DFT results

r2SCAN+rVV10 predicts that a (1 0 0)-oriented surface of Sn2Te5 in C2/m (SnTe-terminated, with Te beneath) has a direction-averaged surface stress (tensile positive) of -0.1 N/m. DFT (r2SCAN) predicts that the (011) surface of Ba2TmCu3O7 in Pmmm (ending in half a plane of O over O and Cu) has a direction-averaged surface stress (tensile positive) of 1.9 N/m. r2SCAN+rVV10 gives a (11-21)-oriented surface of YbMg2Sb2 in P-3m1 (Mg-terminated, with Sb beneath) a direction-averaged surface stress (tensile positive) of 1.0 N/m. DFT (r2SCAN) gives the (101) surface of PrCo2P2 in I4/mmm (ending in P over Co) a direction-averaged surface stress (tensile positive) of 2.2 N/m. DFT (r2SCAN) gives a (1 0 2)-oriented surface of GdBi2O4Cl in P4/mmm (O-terminated, with O and Bi beneath) a direction-averaged surface stress (tensile positive) of 1.0 N/m. r2SCAN+rVV10 gives a (1 1 -1)-oriented surface of GeNTe in C2/m (Te-terminated, with Ge beneath) a direction-averaged surface stress (tensile positive) of 0.2 N/m. DFT (r2SCAN) gives a (0001)-oriented surface of UPdSn in P6_3/mmc (terminated by a half layer of U, with PdSn beneath) a direction-averaged surface stress (tensile positive) of 1.8 N/m. DFT (r2SCAN) gives a (1 0 0)-oriented surface of Ni2VSn in C2/m (terminated by a half layer of Sn, with Ni beneath) a direction-averaged surface stress (tensile positive) of 3.6 N/m. DFT (r2SCAN) gives the (10-11) surface of Gd5Fe2B6 in R-3m (ending in half a plane of B over Gd, Gd, 2 B and Fe) a direction-averaged surface stress (tensile positive) of 1.9 N/m. DFT (r2SCAN) gives a (1 1 0)-oriented surface of Sr2AgAuO4 in C2/m (terminated by a half layer of SrAg, with O beneath) a direction-averaged surface stress (tensile positive) of 0.4 N/m. DFT (r2SCAN) gives a (1 0 -1)-oriented surface of Ag2NiRhF8 in P2/m (terminated by 2 F, with 2 F and Ag2NiRh beneath) a direction-averaged surface stress (tensile positive) of 0.4 N/m. DFT (r2SCAN) predicts that a (0 0 1)-oriented surface of BaCa4Cu2N4 in P4/ncc (terminated by 4 Ca, with 4 N beneath) has a direction-averaged surface stress (tensile positive) of 1.8 N/m.